{"formula": "HfTiSe₂Te₂", "sg": "P3m1", "case": "P dopant on a Te site (next to 3 Ti), 1 in 8", "xc": "PBE+D3(BJ)", "lattice constant a [Å]": 3.662, "lattice constant c [Å]": 12.42, "mean distance from the doped site to its 3 nearest neighbours [Å]": 2.434, "change in volume per atom [%]": -2.219}
{"formula": "Fe₃Co₂ (0001) surface", "sg": "R-3m", "case": "12.3 Å film", "xc": "LDA", "surface energy [J/m2]": 3.6}
{"formula": "InGaS2", "sg": "R3m", "case": "sheet, 1 layer", "xc": "r²SCAN+rVV10", "remark": "doubtful", "ionization potential [eV]": 6.5}
{"formula": "TiPt8", "sg": "I4/mmm", "case": "neutral Pt vacancy (next to 10 Pt and 2 Ti), 27-atom cell, Pt-rich", "xc": "r2SCAN", "remark": "doubtful: it includes the strain energy of another functional's geometry", "formation energy [eV]": 1.2}